DFT results

Calculations on Y2Ni5B4 in C2/m with r²SCAN yield a K0 of 168 GPa.

With r²SCAN, we obtain for monoclinic Sc-Pd-Al compound Sc₆PdAl₃ in P2₁/m a μ_0M_s of 0.078 T and a P(EF) of 4 %.